Computed values

[r2SCAN+rVV10] SbO2F (Pnnm): compression modulus = 61 GPa
[DFT-HSE06] NaCrO2 (R3m): electronic band gap at the HSE06 level = 4.85 eV
[DFT-r2SCAN] BaCoAl4Si2 (P4/mmm): density ρ = 4.09 g/cc, ΔE vs. competing phases = 62 meV per atom, cohesive energy Ec = 4.15 eV per atom, Fermi-level density of states = 0.28 per eV per atom
[DFT-r2SCAN] Hf4NiSi4 (C2/m): density ρ = 10.14 g/cc, ΔE vs. competing phases = 2 meV per atom, cohesive energy Ec = 6.30 eV per atom, Fermi-level density of states = 0.33 per eV per atom